Calculations on In2Sc2C (R-3m) with PET-OMAD-S (machine-learned potential) (remark: doubtful: the cell is unstable against strain in DFT) yield a C11 of 133.9 GPa, a C12 of 51.02 GPa, a C13 of 25.73 GPa, a C33 of 188.0 GPa and a C44 of -146.9 GPa.

Calculations on SnF4 (C2/c) (at 4 GPa) with r2SCAN+D3(BJ) (remark: doubtful) yield a harmonic average of the effective mass of holes over crystal directions of 2.604 m0.

With LDA, we obtain for NbVSe2Te2 (P-6m2) a net spin moment of 0.12 μB/atom.

Calculations on ordered Hf2CTe0.5Se0.5 (P-6m2) with HSE06 yield a volume of 16.6 Å^3/atom.

With r2SCAN, we obtain for Ni4CoY2Si3 (P-4m2) (uniaxial strain ε = +1% along [100]) a volume of 14.8 Å^3/atom.

Calculations on GaHg2CsTe4 (I222) with HSE06 yield an electron effective mass of 0.25 m0.

Calculations on Mg3CuZn2CdSi2 (Amm2) with PET-MAD-S 1.6 (machine-learned potential) (remark: without LO-TO splitting) yield a highest-frequency Γ mode without LO–TO splitting of 307 cm-1.

With HSE06, we obtain for Ni4Co3Fe2 (C2/m) a net spin moment of 1.62 μB/atom.

Calculations on Ga3PtAg3Ge2 (P-62m) with PET-MAD-S 1.6 (machine-learned potential) yield a lowest optical-branch frequency at the BZ center (negative for an imaginary mode) of 23.39 cm-1.

With HSE06+D3(BJ), we obtain for Mo3TiS6Te2 (P3m1) (biaxially strained by +1.6% in the (0001) plane) a calculated electronic band gap of 0.00 eV.

Calculations on W3Se4 (P63/m) with PET-OMat-S (machine-learned potential) yield a lowest optical-branch frequency at the BZ center (negative for an imaginary mode) of 53.49 cm-1.

With LDA, we obtain for Fe4Ge (I4/m) (parallel spin configuration) a density of electronic states g(E) within roughly 0.4 eV on either side of the Fermi level of 0.882 states/eV per atom, a DOS spin polarization near EF of 4.04 % and a maximum spin magnetic moment on a single atom of 2.002 μB.

With PBEsol+DMFT, we obtain for FeIr2Ga (Fm-3m) (at 6 GPa) a largest persistent d-electron local moment in the paramagnet of 2.872 μB and a largest instantaneous d-shell magnetic moment of 3.017 μB.

Calculations on Zn2Rh4TiGe (P4/mmm) (+2% (001) biaxial strain, out-of-plane dimension fixed) with r2SCAN+SOC yield a density of electronic states g(E) within roughly 0.2 eV on either side of the Fermi level of 0.325 states/eV per atom.

Calculations on Cs2SeS2 (Cmc2_1) (uniaxial strain ε = -1% along [001]) with HSE06 yield a volume of 36.5 Å^3/atom.

Calculations on PdPt5Mo4 (P4/mmm) with PET-MAD-S 1.6 (machine-learned potential) yield a lowest optical-branch frequency at the BZ center (negative for an imaginary mode) of 39.61 cm-1.

With r2SCAN, we obtain for CdUO4 (Cmmm) (uniaxial strain ε = +2.4% along [001]) an E_strained − E_unstrained of 6.239 meV/atom and a uniaxial normal stress (compression negative) of 5.767 GPa.

Calculations on PrIrSi (P4/nmm) with r2SCAN yield a density of electronic states g(E) within roughly 0.2 eV on either side of the Fermi level of 0.848 states/eV per atom, a DOS spin polarization near EF of 49.87 % and a maximum spin magnetic moment on a single atom of 2.079 μB.

With r2SCAN+D3(BJ), we obtain for C16H12N8Se2 (P-1) (at 3 GPa) (remark: doubtful) an electron effective mass of 4.00 m0.

With HSE06+D3(BJ), we obtain for SiSe2 (P-3m1) (using the SiS2 cell parameters) a calculated electronic band gap of 0.64 eV. Experiment gives unstrained SiSe2 (phase not stated) a band gap of 2.4 eV.

With PET-OMat-S (machine-learned potential), we obtain for PbSr2B3P3O15 (C2) (uniaxial strain ε = +2% along [100]) a volume of 12.2 Å^3/atom.

Calculations on In2O3 (C2/m) (biaxially strained by -3% in the (001) plane) with PBEsol yield a calculated smallest valence-to-conduction band gap at the same k-point of 0.823 eV. In experiments on unstrained In2O3 (cubic, Ia-3), the band gap is 2.8 eV (direct).

Calculations on NiAs-type ScTe with MS2 yield a volume of 25.2 Å^3/atom.

With BEEF-vdW, we obtain for Ni5Co3Ge4 (P3m1) (remark: doubtful: it includes the strain energy of another functional's geometry) a heat of formation of -0.17 eV atom⁻¹.